DFT results

formula; symmetry; theory; formation energy [eV per atom]
La-Y-Ni compound LaY6Ni3; Cmc2_1, #36; r²SCAN; -0.2
La2RuRh3Si4 (lanthanum ruthenium rhodium silicide); P-4m2, #115; r²SCAN; -1.1
Ca-Ni-Zn compound Ca3Ni2Zn9; Immm, #71; r²SCAN; -0.3
Tm2S3 (thulium sulfide); Pnma, #62; r²SCAN; -2.4
LiNb3O8 (lithium niobium oxide); Cm, #8; r²SCAN; -2.8
MgFe2(PO4)2; C2/c, #15; r²SCAN+U; -2.4
NiPt2Se6 (nickel platinum selenide); C2/m, #12; r²SCAN+rVV10; -0.4
Na3La2PuSe6 (sodium lanthanum plutonium selenide); C2/m, #12; r²SCAN+rVV10; -1.9
C6H13NO4; P2/c, #13; r²SCAN+rVV10; -0.5
Ba7Ga4As9; Pmmn; r²SCAN+rVV10; -1.1
Sc3Ag4Ge4 (scandium silver germanide); Immm, #71; r²SCAN; -0.4
GaMo4Se4S4; F-43m, #216; r²SCAN; -0.8
CaSnO3 (calcium tin oxide); Imma, #74; r²SCAN; -2.5
Mg-Ag-Zn compound Mg3Ag2Zn4; C2/m, #12; r²SCAN; -0.1
SrSbF; P21/m; r²SCAN+rVV10; -2.5
Hf-Ir-In compound HfIrIn; P-62m, #189; r²SCAN; -0.7